First-principles data

Task: estimate the PET-MAD-S 1.6 (machine-learned potential) result for YCuZnAl (space group R3m, No. 160).
Answer: lowest optical phonon at the zone centre (negative if imaginary) 123.7 cm⁻¹

Task: estimate the SOGGA result for Sn2F3Br (space group Cmcm, No. 63) (on the lattice of Sn2F3I).
Answer: mean electronic relative permittivity 4.051 and long-wavelength refractive index (mean over directions) 2.013

Task: estimate the GGA-PBEsol result for Re3FeB4 (space group Pm, No. 6).
Answer: net magnetic moment 0.15 μB per atom

Task: estimate the r2SCAN meta-GGA result for Ba2Zn2SiSn (space group P-6m2, No. 187).
Answer: density of states within about 0.2 eV of the Fermi level 0.242 states/eV per atom, Drude plasma energy (mean over directions) 2.093 eV, Drude plasma energy (in the basal plane) 2.443 eV, Drude plasma energy (along c) 1.100 eV, resistivity times mean free path, ρλ (mean over directions) 56.97 10⁻¹⁶ Ω m² and resistivity times mean free path, ρλ (in the basal plane) 43.87 10⁻¹⁶ Ω m²

Q: What does PET-OMAD-S (machine-learned potential) give for In8P3As4Sb (space group Pm, No. 6)?
A: The bulk modulus is 54 GPa.

Task: estimate the r2SCAN meta-GGA result for Ag2TlPBr6 (space group R-3).
Answer: hole mass (harmonic mean over directions) 0.512 m_e

Task: estimate the GGA-PBEsol result for Hf3TaN4 (space group Pmm2).
Answer: density of states within about 0.2 eV of the Fermi level 0.311 states/eV per atom

Task: estimate the GGA-PBEsol result for antiperovskite La3InO.
Answer: bulk modulus 73 GPa

Q: What does PET-OMAD-S+D3(BJ) (machine-learned potential) give for AlB2N2P (space group I-4m2, No. 119) (-1.5% uniaxial strain along [110])?
A: The energy relative to the unstrained cell is 1.687 meV/atom and the uniaxial stress, positive in tension is -3.746 GPa.

Task: estimate the HSE06 hybrid DFT result for CaYCuSi (space group F-43m).
Answer: computed band gap 0.00 eV

Task: estimate the HSE12s result for SrPtAl (space group P-62m).
Answer: volume 21.9 Å³ per atom

Q: What does PET-OMat-S (machine-learned potential) give for Cd2SeTe (space group Pmc2_1, No. 26)?
A: The volume is 33.0 Å³ per atom.

Q: What does r2SCAN meta-GGA give for Au2CuSbSe4 (space group I-42m, No. 121)?
A: The volume is 25.5 Å³ per atom.

Q: What does HSE06 hybrid DFT give for Sr2Al2O5 (space group C2/m)?
A: The mean distance from the Al site to its 5 nearest neighbours is 1.859 Å.

Task: estimate the GGA-PBEsol result for SrNbP2O8 (space group C2/m, No. 12) (remark: doubtful: a missing or small moment may come from starting with too little spin, or none).
Answer: density of states within about 0.4 eV of the Fermi level 0.468 states/eV per atom

Task: estimate the r2SCAN meta-GGA result for L10 AuCu (space group P4/mmm) (-1.6% uniaxial strain along [001]).
Answer: density 14.90 g/cm³, mean distance to the nearest neighbour 2.700 Å and shortest distance from Cu to its first shell of neighbours 2.700 Å
Measurements on unstrained AuCu (tetra-auricupride, P4/mmm) find a density of 15.03 g/cm³.

Task: estimate the r2SCAN meta-GGA result for Rb2SrCd2S4 (space group C2/m, No. 12) (-2% biaxial strain in the (001) plane).
Answer: lowest optical phonon at the zone centre (negative if imaginary) 49.71 cm⁻¹, mean electronic relative permittivity 4.111 and long-wavelength refractive index (mean over directions) 2.027

Q: What does r2SCAN+D3(BJ)-ATM give for In3AlP4 (space group I-42m, No. 121)?
A: The mean electronic relative permittivity is 8.931 and the long-wavelength refractive index (mean over directions) is 2.989.

Task: estimate the GGA-PBEsol result for RuCuGa2 (space group P4/mmm, No. 123).
Answer: formation energy -0.21 eV per atom

Task: estimate the DFT-LDA result for TaFePtPd (space group I-4m2) (+2% biaxial strain in the (001) plane).
Answer: density of states within about 0.2 eV of the Fermi level 1.078 states/eV per atom, mean Fermi velocity 2.685 10⁵ m/s, spin polarisation near the Fermi level -58.87 %, largest spin moment on one atom 1.614 μB, energy relative to the unstrained cell 9.654 meV/atom and mean in-plane stress, positive in tension 5.364 GPa

Task: estimate the HSE06+BSE result for Sr2LaNbO6 (space group C2/m, No. 12) (on the lattice of Ba2LaNbO6) (remark: doubtful).
Answer: binding energy of the lowest direct exciton 0.807 eV, energy of the lowest bright exciton 4.191 eV and refractive index at 589 nm with excitons 2.192

Q: What does GGA-PBEsol give for Cs2GeCl4Br2 (space group I4/mmm, No. 139) (remark: without LO-TO splitting)?
A: The highest zone-center phonon frequency is 288 cm⁻¹.

Task: estimate the GGA-PBEsol result for IrAl2 (space group Immm) (remark: without LO-TO splitting).
Answer: highest zone-center phonon frequency 445 cm⁻¹

Q: What does PET-OMAD-S (machine-learned potential) give for Ti2TaNb3 (space group Cmmm, No. 65)?
A: The formation energy is 0.04 eV per atom.